DFT results

When CaO₆SnY₂ [R3] is calculated with PBEsol, the C33 is 166.2 GPa, the C44 is 62.43 GPa, the polycrystalline Poisson's ratio ν (Hill average) is 0.306, the longitudinal sound speed in the polycrystalline material is 6.406 km/s, the transverse elastic wave velocity in the polycrystal is 3.390 km/s and the Debye temperature from elastic constants is 471.0 K.
When AgInSTe [Cc] is calculated with HSE06, the cell volume per atom is 29.1 Å³ per atom.
When Ag₂Sc₃Zn₃ [P-62m] is calculated with PET-OMAD-S (machine-learned potential) (remark: without LO-TO splitting), the highest phonon wavenumber at q = 0 (without LO–TO splitting) is 237 cm-1.
When KNdSe2 [R-3m] is calculated with PET-OMat-S (machine-learned potential) (remark: without LO-TO splitting), the highest phonon wavenumber at q = 0 (without LO–TO splitting) is 167 cm-1.
When Ti4CuAgAl6 [C2/m] is calculated with HSE06, the heat of formation is -0.38 eV atom⁻¹.
When As₂GeKRb [Ima2] is calculated with AM05 (remark: doubtful: it includes the strain energy of another functional's geometry), the ΔH_mix relative to Rb₂GeAs₂ (Ibam) and K₂GeAs₂ (Ibam) is 2.861 meV per atom.
When Hf₂NbS₄Se₄Ta [C2/m] is calculated with r2SCAN+D3(BJ), the cell volume per atom is 22.1 Å³ per atom.
When CN₃VW₃ [Amm2] is calculated with optPBE-vdW, the cell volume per atom is 10.1 Å³ per atom.
We ran r2SCAN-L on AlAsGa₃N₃ [Pm] and found that its heat of formation is -0.48 eV atom⁻¹.
We ran M06-SX on Hf4CN3 [Cmmm] and found that its calculated bandgap is 0.00 eV.
We ran PBEsol on AuBrClINa₄ [P2/m] (uniaxial strain ε = +1.6% along [001]) and found that its lowest optical phonon frequency at Γ (imaginary shown as negative) is 30.07 cm-1, its relative permittivity εr (electronic contribution, averaged over directions) is 3.787 and its long-wavelength index of refraction (isotropic average) is 1.946.
When As₂MgSi [Pna2₁] is calculated with PBEsol, the bulk elastic modulus is 62 GPa.